Computed values

compound; system; method; remark; energy (enthalpy) relative to AbBcA BaCcB stacking [meV per unit cell]; interlayer distance between facing atomic planes [Å]
a bilayer of α-In2Se3-type In2S3 (fourfold side up) on α-In2Se3-type In2S3 (fourfold side down) midway between AbBcA BaCcB and AbBcA CbAaC stacking; under a vertical pressure of 2 GPa, sites lettered from the bottom, anions in capitals; r²SCAN+rVV10; "not checked against measurements; a layer's own planes slip at some shifts, so it may keep its form only by symmetry"; 43.04; 2.845